DFT results

r2SCAN gives the (11-2) face of Y5Rh2O12 (C2/m) (O-terminated, with RhO4 beneath) a γ_surf of 1.04 J m⁻².
r2SCAN predicts that the (10-1) surface of YSc3O6 (P21/m) (ending in 2 O over Y, from the bulk band edges) has a valence band maximum below the vacuum level of 5.24 eV.